DFT results

Task: estimate the vdW-DF2 result for a neutral Pt-on-Si antisite in Ti5Pt5Ge3Si2 [Imm2] (30-atom cell) (remark: doubtful: the moment doesn't fit the electron count, so bands are partly filled on this k-mesh).
Answer: net spin moment of the cell 0.953 μB and largest spin moment on one atom 0.175 μB

Q: What does MACE-MPA-0 (machine-learned potential) give for a Mg-for-Al substitution in tetragonal CdAl₂Te₄ [P-42m] (1 out of 8)?
A: The substitution energy is -0.54 eV.

Q: What does r2SCAN give for a neutral Mn vacancy (7-fold site) in rhombohedral manganese selenide (MnSe) [R-3m] (24-atom supercell, Se-rich conditions) (remark: not the ground state; doubtful: it includes the strain energy of another functional's geometry)?
A: The formation energy is -1.27 eV.

Task: estimate the HSE06 result for GaAl2P3 [C2221].
Answer: calculated smallest direct gap 2.289 eV

Task: estimate the PBEsol+DMFT result for ScTiAl6 [P4/mmm].
Answer: largest lasting moment of a d shell in the paramagnet 0.117 μB and largest instantaneous moment of a d shell 1.653 μB

Task: estimate the PET-OMat-S (machine-learned potential) result for orthorhombic Ni₆Pd₂Sn₃Sb [Pmm2].
Answer: shear modulus (Hill average) 39.10 GPa, Young's modulus (Hill average) 106.1 GPa, highest zone-centre vibration of the computed cell 277.0 cm⁻¹, Poisson's ratio (Hill average) 0.357, longitudinal speed of sound in a polycrystal 4.484 km/s and transverse speed of sound in a polycrystal 2.113 km/s

Q: What does PBEsol give for the (10-11) surface of Nb6Mn7 [R-3m] (8.2 Å film)?
A: The surface energy is 3.17 J/m².

Task: estimate the PET-OMAD-S (machine-learned potential) result for the (110) surface of Nb3IrPt2 [P4/mmm] (6.0 Å film).
Answer: surface energy 2.57 J/m²

Q: What does HSE06 give for triclinic Sc₅Ir₃ [P-1]?
A: The density of states within about 0.4 eV of the Fermi level is 0.508 states/eV per atom.

Task: estimate the rev-vdW-DF2 result for a (110)-oriented surface of tetragonal TiW₂ [I4/mmm] (film 11.1 angstroms in thickness) (remark: doubtful: it includes the strain energy of another functional's geometry).
Answer: surface energy 2.94 J/m²

Task: estimate the r2SCAN result for rhombohedral Cu₃Al₄ [R3m].
Answer: volume 13.8 Å³ per atom

Task: estimate the r2SCAN result for a (010)-oriented surface of monoclinic RbAgHgSe₂ [C2/m] (film 6.6 angstroms in thickness).
Answer: mean distance to the nearest neighbour 2.690 Å, distance between the film's outermost nuclei 4.984 Å and shortest distance between two atoms 2.472 Å

Task: estimate the r2SCAN result for a (001)-oriented surface of monoclinic Pt₂Cu₅ [C2/c] (film 10.2 angstroms in thickness).
Answer: mean distance to the nearest neighbour 2.517 Å, distance between the film's outermost nuclei 9.426 Å and shortest distance between two atoms 2.484 Å

Task: estimate the HLE17 result for a nanosheet of trigonal HfZr₂S₆ [P-31m] (thickness of 3 layers).
Answer: calculated smallest direct gap 1.792 eV

Q: What does SevenNet-l3i5 (machine-learned potential) give for cubic In₆AlGaPtO₈ [F-43m]?
A: The bulk modulus is 120 GPa.

Task: estimate the BLYP result for a neutral Mo-on-Zr antisite defect in rhombohedral Ti₂ZrMoC₄ [R3m] (32-atom supercell, elemental reference states) (remark: doubtful: it includes the strain energy of another functional's geometry).
Answer: formation energy 1.61 eV

Q: What does PET-OMat-S+D3(BJ) (machine-learned potential) give for trigonal ordered In₁.₅Ga₁₀.₅Te₅BrS₆ [P3] (near configuration)?
A: The interaction energy of the pair (negative for attraction) is 0.799 eV.

Q: What does PBEsol give for a neutral Sc vacancy (9-fold site) in tetragonal Sc₂Zr₂BiAs [I4mm] (30-site supercell)?
A: The density of states within about 0.4 eV of the Fermi level is 0.807 states/eV per atom.

Q: What does optB88-vdW give for a (110)-oriented surface of CrB-type YGe [Cmcm] (film 7.9 angstroms in thickness) (remark: doubtful: it includes the strain energy of another functional's geometry)?
A: The surface energy is 1.64 J/m².

Q: What does HISS give for a neutral B interstitial in Pd3Sb2S2 [I213] (28-atom cell) (remark: doubtful: the cells may differ in a second way, such as a distortion that only some of them made, so their differences needn't come from the stated change)?
A: The density of states within about 0.4 eV of the Fermi level is 0.249 states/eV per atom.

Q: What does r2SCAN+D3(BJ) give for a sheet of LiC12 [P6/mmm] (1 layer)?
A: The mean distance to the nearest neighbour is 1.496 Å, the height between the outermost atoms is 3.704 Å and the lattice constant a is 4.280 Å.

Task: estimate the rMS-RPBEl result for the neutral H self-interstitial in rhombohedral SrAsH [R3m] (36-atom supercell, elemental reference states) (remark: doubtful: it includes the strain energy of another functional's geometry).
Answer: formation energy 1.43 eV

Task: estimate the PBEsol result for trigonal Ba₃Bi₂S₈ [P-3m1].
Answer: volume 28.3 Å³ per atom

Task: estimate the r2SCAN-L result for rhombohedral Na₂TcI₆ [R-3].
Answer: density of states within about 0.4 eV of the Fermi level 0.855 states/eV per atom

Q: What does RS-DDH give for trigonal ordered Mg₀.₅Cd₀.₂₅Zn₀.₂₅Se [P3m1]?
A: The calculated widest gap near the Fermi level is 2.600 eV and the calculated gap between filled and empty levels is 2.600 eV.

Task: estimate the r2SCAN+D3(BJ) result for a neutral Pt vacancy (next to 4 Se and 2 Te) in Pt2Se3Te [Pm] (24-atom cell) (remark: doubtful: the cell, or its vacuum, may be too small for this result).
Answer: mean outward shift of the defect site's first shell of neighbours -0.057 Å and largest shift of a host atom 0.527 Å

Q: What does PET-OMat-S+D3(BJ) (machine-learned potential) give for monoclinic SiTeS [C2]?
A: The shear modulus (Hill average) is 8.77 GPa, the Young's modulus (Hill average) is 21.80 GPa and the Poisson's ratio (Hill average) is 0.243.

Q: What does HSE12s give for a (10-10)-oriented surface of trigonal CsKNaP [P-3m1] (film 4.5 angstroms in thickness)?
A: The ionization energy is 1.65 eV.

Q: What does r2SCAN+D3(BJ) give for Nb2WVS8 [Pmm2]?
A: The formation energy is -1.16 eV per atom.

Task: estimate the r2SCAN+SOC result for a Cd-for-Cu substitution (site 1 of 2) in tetragonal AuCu₃ [I4/mmm] (1 out of 24).
Answer: density of states within about 0.4 eV of the Fermi level 0.287 states/eV per atom

Task: estimate the LDA+U result for a (11-20)-oriented surface of trigonal Ta₂VO₆ [P-31m] (film 5.2 angstroms in thickness).
Answer: work function 4.64 eV

Q: What does HSE06 give for a Na-for-Zr substitution (next to 4 Nb, 4 Zn and 6 Zr) in tetragonal Zr₄NbZn₃ [P4/mmm] (25% Na doping)?
A: The density of states within about 0.4 eV of the Fermi level is 0.664 states/eV per atom.